| crystal | symmetry | system | method | remark | surface energy [J m-2] |
|---|---|---|---|---|---|
| CeAgGe(11-20) slab | P6_3mc, #186 | 6.7-Å-thick slab | MACE-MPA-0 (machine-learned potential) | - | 1.0 |
| MnFeCoNi(100) slab | I-4m2, #119 | 5.2-Å-thick slab | MEAM (force field) | - | 2.0 |
| Al4PAsSb2(11-20) slab | P3m1, #156 | 4.1-Å-thick slab | DFT-LDA | doubtful: it includes the strain energy of another functional's geometry | 0.6 |
| La2Rh2Pd(101) slab | P4/mbm, #127 | 12.0-Å-thick slab | HISS | doubtful: it includes the strain energy of another functional's geometry | 1.0 |
| KAu3Sn3(100) slab | Pmmn, #59 | 4.7-Å-thick slab | PET-OMAD-S (machine-learned potential) | - | 0.4 |
| Al5P2AsSb2(11-20) slab | R3m, #160 | 4.1-Å-thick slab | r²SCAN | - | 0.6 |
| ZrPd6Au2(100) slab | C2/m, #12 | 4.2-Å-thick slab | HISS | doubtful: it includes the strain energy of another functional's geometry | 1.6 |
| HfNb4N5(100) slab | I4/m, #87 | 14.1-Å-thick slab | r2SCAN+SOC | - | 1.9 |
| K3NbO2S2(110) slab | Fmm2, #42 | 17.2-Å-thick slab | r²SCAN | - | 0.3 |
| CmO2(311) slab | Fm-3m, #225 | 9.7-Å-thick slab | PBEsol+SOC | - | 1.4 |
| K2CdSnS4(001) slab | I-42m, #121 | 10.1-Å-thick slab | GGA-PBEsol | - | 0.8 |
| BaNi3P2(100) slab | C2/m, #12 | 6.6-Å-thick slab | r2SCAN+rVV10 | - | 1.2 |
| LaYAl2 | P4/mmm | (110) surface, 5.2 Å film | r²SCAN | - | 1.0 |
| HfZr4N(110) slab | P-1, #2 | 3.7-Å-thick slab | HSE03 | doubtful: it includes the strain energy of another functional's geometry | 2.0 |
| lithium niobate-type magnesium titanate(11-20) slab | - | 5.1-Å-thick slab | DFT-LDA | doubtful: it includes the strain energy of another functional's geometry | 1.5 |
| Pt2ZnGa2(100) slab | P4/mbm, #127 | 6.9-Å-thick slab | r²SCAN | - | 1.5 |